Simulation summary

Within r²SCAN, N3Na (Pa-3, #205) is found to have a ρ of 1.97 g/cm³, an energy above the convex hull of competing phases of 22 meV/atom and a crystal binding energy relative to isolated atoms of 3.97 eV per atom. Measurements on N3Na (hexagonal, R-3m) find a density of 1.846 g/cm³ (293 K).